Calculated properties

PBEsol run on HfTiSi2 (space group Pmc21) finished: formation energy = -0.85 eV per atom